DFT results

[HISS] interstitial O near the interface of Si4O5N2 on Si(001), 0.1 Å into the amorphous Si4O5N2 from interface 1, bonded to 2 Si at charge 0, bonded to 2 Si at charge -2 (remark: one site in one model; its rebonding leaves an atom further out short of a bond; the same calculation in HSE06 missed its lab check): effective U for charge state -1 = -3.32 eV
[rev-vdW-DF2] reaction Pt(CH3)3(Cp)* → Pt(CH3)2(Cp)* + CH3* on Si-terminated PtSi(011) (axes b < a < c) precovered with 17.7 Pt per nm², simulation cell of 1.58 nm² in the surface plane (remark: this method missed its lab check on clean surfaces' barriers; the barrier may be far too high, as the path may not begin at the reactant's lowest pose; it binds differently on the clean surface): transition-state destabilisation relative to the clean surface, both energies referenced to the gas (positive = less stable) = -0.54 eV
[RPBE on rescaled PBEsol geometries] Co (P63/mmc), step along [-12-10] (that of faces tilted towards (0001)) on the (10-11) surface, unreconstructed, terrace ending in a close pair of planes, one layer high, from the vicinal (10-12) surface with terraces 5.5 Å wide, second lowest-energy edge termination in PBEsol, whose least coordinated atom is Co with 7 neighbours (remark: such dipoles came out smaller than the few measured ones): step-induced dipole moment μ per edge repeat (μ > 0 lowers the work function) = 0.109 D
[PBEsol ΔSCF on r²SCAN geometries] TaN(001)/a-SiO₂/TaN(001) MIM structure with 4.0 added oxygen atoms per nm², N atom (bonded to 5 Ta at 2.03 to 2.17 Å; 3.2 Å from the defect's centre; 2.7 Å into the electrode from the electrode's outer plane) at interstitial O (3.3 Å into the electrode from the electrode's outer plane) in a stack (remark: atoms' shifts narrowly missed their lab check; one small model of the interface; includes a wider rearrangement of the stack): N 1s core-electron binding energy (CEBE) from the Fermi level, with one-line calibration to experiment = 397.63 eV, N 1s BE shift vs. the mean BE inside the defect-free electrode = -0.69 eV, N 1s initial-state shift with respect to the average binding energy in the electrode interior of the defect-free stack = -0.83 eV, N 1s BE shift due to core-hole screening, relative to the mean line inside the electrode with the defect absent = 0.14 eV
[RPBE//rev-vdW-DF2] dissociation of adsorbed SiH₃CH₃ into SiH₂CH₃* and H* on Si-terminated NiSi₂(111) bearing 1.7 PF₃ per nm², simulation cell of 1.15 nm² in the surface plane (remark: an adsorbed state may be short-lived): reverse Ea relative to isolated adsorbed products = 1.80 eV
[hybrid DFT (HSE06)] quartz-type GeO₂, Au_{Ge} defect (remark: spin-orbit coupling matters here, and is left out; less sure for a partly filled d or f shell; the host's gap may be too narrow): (−/0) defect level above the top of the valence band = 2.35 eV, (−/0) defect level below the bottom of the conduction band = 3.24 eV
[DFT (r2SCAN)] a-In-Ga-O (cation ratio In:Ga = 1:2), Ga atom (bonded to 5 O; 2.98 Å from the defect) at interstitial H (charge +1; as a hydroxyl; nearest metals Ga at 2.4 Å, Ga at 2.5 Å, In at 2.5 Å, Ga at 2.6 Å and In at 2.8 Å) (remark: not checked against measurements; a learned potential made the glass; without the cell's charged background, about 0.2 eV higher per unit of positive charge; with the core hole its sign may differ): initial-state Ga 1s binding energy relative to the average for gallium in the defect-free film = 0.20 eV, ΔEB(Ga 1s, initial state) with respect to the same site in the defect-free cell = 0.09 eV
[hybrid DFT (HSE06)] monoclinic ZrO2 (P21/c), Ti on Zr's site next to a vacancy of O, charge 0, spin 1, on the O site with 3 Zr at a mean 2.09 Å, about C1 symmetry, nucleus: O with 3 Zr at 2.06 to 2.12 Å, 3.67 Å from the atom with the most spin: Np↑ − Np↓ in the atom's PAW sphere = 0.009 electrons
[PBEsol with spin–orbit coupling + Landauer transport] H at the Σ5 (210)[001] symmetric tilt grain boundary in bcc W, interstitial solute, 1.11×10¹⁴ atoms/cm² (remark: the same calculation in r2SCAN missed its lab check on pure metals' clean boundaries; may not be converged): excess specific resistance relative to the clean boundary = 0.010 fΩ m², resistance-area product = 1.60 fΩ m², R̄ = 55.9 %, Landauer conductance divided by cross-sectional area = 0.3491 ×10¹⁵ S/m²
[rev-vdW-DF2] Si₃H₈ on the CH₃-modified TaSi₂(101̄2) slab (silicon termination, initial CH₃ surface density 7.9 per nm²), simulation cell of 1.53 nm² in the surface plane (remark: this method missed its lab check on clean surfaces; the surface itself rearranges; the layer rearranges into a lower form than its reference; an adsorbed state may be short-lived; it may split as it lands; the layer has a lower arrangement that the search missed): surface binding energy of the adsorbate, Eb (negative if bound) = -0.40 eV
[hybrid DFT (HSE06)] 4H-SiC, Be_{Si} defect, 4H polytype, charge 0, spin 1, on the hexagonal site of Si, about Cs symmetry, nucleus: C with 1 Be at 1.85 Å and 3 Si at 1.86 to 1.88 Å, 3.14 Å from the atom with the most spin: ¹³C hyperfine A-tensor eigenvalue closest to zero = 5.75 MHz, middle principal component of the carbon-13 HFC tensor (ordered by magnitude) = 9.73 MHz, principal ¹³C hyperfine coupling constant of largest magnitude = 35.9 MHz, core-polarization contribution to the ¹³C isotropic hyperfine coupling constant = -12.8 MHz
[DFT (r2SCAN)] amorphous 3:1:1 indium-gallium-zinc oxide, In atom (bonded to 5 O; 3.98 Å from the defect) at interstitial H (charge -1; as H on metal; nearest metals Zn at 1.6 Å, In at 2.0 Å, In at 2.7 Å, Ga at 3.1 Å and In at 3.4 Å) (remark: such values missed their lab check, which had only other elements; a learned potential made the glass; usually not the lowest form at this charge): ¹¹⁵In quadrupolar coupling constant C_Q = 318 MHz, asymmetry parameter η of the electric field gradient tensor = 0.41
[DD-PBE0 on HSE06 geometries] wurtzite GaN (P63mc), interstitial Ir, charge +2, spin 1/2, about Cs symmetry, nucleus: N with 4 Ga at 1.89 to 1.95 Å, 4.05 Å from the atom with the most spin (remark: this charge is never the stable one): isotropic ¹⁴N hfcc = 7.42 MHz, ¹⁴N anisotropic hyperfine constant b (A∥ = a + 2b) = 2.24 MHz, ¹⁴N nuclear quadrupole coupling constant = 0.58 MHz, Voronoi spin population of the atom = 0.042 electrons
[HISS] H_i near the HfO₂/InP(001) interface with In termination, 4.3 Å into the amorphous HfO2 from interface 1, the upper cation-terminated (001) face of InP against HfO2, bonded to 1 O at charge +1, bonded to 3 Hf at charge -1, Fermi level at the VBM of InP, against H2 molecules (remark: one site in one model; its depth differs with its charge; not checked against measurements): E_f (q = -1) = 2.64 eV
[RPBE] individual Hf atom on the (111) surface of Pd (remark: the same calculation in r2SCAN+rVV10 missed its lab check on metal adatoms; the slab's magnetism may be an artefact): E_ads (vs. isolated atom, negative = bound) = -6.830 eV
[rev-vdW-DF2] CHCHCHCC surface species on a Ni₂Al₃(101̄1) slab with aluminum termination: sum of net atomic Bader charges over the adsorbate = -3.72 e, Δφ on adsorption at 1.21 nm² per adsorbate = 0.06 eV, highest unscaled harmonic adsorbate frequency ω_max = 2998 cm-1
[r²SCAN+rVV10] monoclinic HfO₂(1̄11) hydroxylated to 2.3 bridged and 2.3 terminal OH groups/nm², surface Hf atom (bonded to 6 O, and to O of the adsorbate; 1.8 Å below the adsorbate-free surface's top heavy atom; one of 2 alike) beside the adsorbed product of the step O-Hf(OtBu)3* + H2O → O-Hf(OH)(OtBu)2* + tBuOH (earlier: Hf(OtBu)4 binds at O-H and loses OtBu as tBuOH), at a coverage of 0.76/nm² (remark: the product may have lower forms): distance from Hf to its nearest bonded O neighbour = 2.05 Å, length of the longest hafnium–oxygen bond = 2.29 Å, bond length between surface Hf and adsorbate O = 2.22 Å
[transition-state theory with Eckart tunneling on PBE0-D3(BJ)//ωB97X-D3(BJ)] gas-phase reaction Ru(dmbd)(CO)2 + Si(CH3)(OSiH3)3 → Ru(Si(OSiH3)3)(dmbd)(CH3)(CO)2, second reactant: a molecular model of a methyl; surface modeled: a low-k organosilicate; dmbd: 2,3-dimethylbutadiene (remark: not checked against measurements; the pair has a much lower bound form, so the molecule may stay on the site instead; part of the path wasn't followed, so the barrier may be higher): common logarithm of the high-pressure limiting rate coefficient in cm³ molecule⁻¹ s⁻¹ at 100 °C = -23.2, common logarithm of the high-pressure limiting rate coefficient in cm³ molecule⁻¹ s⁻¹ at 200 °C = -22.0, common logarithm of the high-pressure limiting rate coefficient in cm³ molecule⁻¹ s⁻¹ at 300 °C = -21.2, common logarithm of the high-pressure limiting rate coefficient in cm³ molecule⁻¹ s⁻¹ at 400 °C = -20.7
[r²SCAN+rVV10 on rescaled rev-vdW-DF2 geometries] In in place of one Si atom 4.5 Å below the Mo/Si-terminated tetragonal MoSi2(110) surface (remark: the same calculation in rev-vdW-DF2 missed its lab check on pure metals): substitutional impurity formation energy (μ_In set by gaseous InH₃ minus 3/2 H₂, μ_Si by bulk solid Si) = 0.30 eV
[HSE06-D3(BJ)//r²SCAN+rVV10 with a ωB97M-V cluster correction] α-cristobalite SiO2(101) with 4.9 single silanols per nm², reaction O-H* + SnEt4 → O-SnEt3* + C2H6 (first ligand exchange), 1.63 nm² cell (remark: r2SCAN+rVV10 missed its lab check on barriers): ΔE‡ relative to the adsorbed reactants = 1.21 eV, TS energy relative to isolated reactants = 0.46 eV, reverse barrier from the adsorbed products = 2.28 eV, overall energy barrier including desorption (largest rise from any state to a subsequent one) = 1.21 eV
[rev-vdW-DF2] the reaction CH3CH(CH2)CH3* → CH3C(CH2)CH3* + H* on Al-terminated θ-CuAl2(001) precovered with 8.2 N per nm², 1.46 nm² cell (remark: this method missed its lab check on clean surfaces' barriers; the surface itself rearranges; the layer rearranges into a higher form than its reference, and a lower one may exist; the layer rearranges into a lower form than its reference; the layer has a lower arrangement that the search missed; the search may have missed a lower arrangement of the layer; may include a further rebuilding of the surface): reverse Ea relative to isolated adsorbed products = 1.04 eV
[DFT (r2SCAN)] Ru substituting for Al at the coincidence interface of Al3Sc(111) with O-terminated α-quartz SiO2(0001), one solute atom per 0.87 nm², matched at 3:4 surface cells, rotated by 30°, SiO2 strained by 1.7% and 1.7% (remark: not checked against measurements; an idealized interface, with no sites tried inside the SiO2; the partner has distorted; a lower structure may exist; the solute relaxes over 1 Å off that site): solute segregation energy to the energetically preferred site from a substitutional site in bulk Al₃Sc (negative if bound) = -0.54 eV
[RPBE on r²SCAN geometries] Ti2N (P42/mnm), K on Ti's site, rich limits set by the pure elements or spontaneous vacancies, ignoring other compounds (remark: not checked against measurements): heat of solution of bulk potassium at the Ti-rich limit = 6.71 eV, heat of solution of bulk potassium at the N-rich limit = 4.93 eV
[HSE06//r²SCAN+rVV10] surface of amorphous InGaZnO₄, initially clean, with HBr adsorbed at an areal density of 6.0 nm⁻², removal of one surface atom as H2O(g), lateral cell area of 1.16 nm² (remark: not checked against measurements; a rebuilt layer, which a real surface needn't reach; an upper bound; one patch of a glass that a learned potential made): minimum removal energy over the sites sampled, any ligands coming from the surface = 0.52 eV